First-principles data

* an O vacancy with added 2 Cl near the interface of amorphous HfO2 on amorphous In2O3, 0.6 Å into the amorphous In2O3 from interface 1: DFT-r2SCAN (remark: one site in one model; a metastable level in HSE06; the glass itself may hold the carrier; includes a wider rearrangement of the stack; the same calculation in HSE06 missed its lab check) +2/+1 trap level above the valence band edge of amorphous In2O3 0.48 eV, +1/0 trap level above the valence band edge of amorphous In2O3 0.37 eV